Calculated properties

rhombohedral Au2Ag2In (space group R3m, no. 160), neutral gold-on-silver antisite defect (Au_Ag) (next to 9 Ag and 3 Au), 35-atom supercell, elemental reference states | AM05 (remark: doubtful: it includes the strain energy of another functional's geometry) | ΔEf -0.07 eV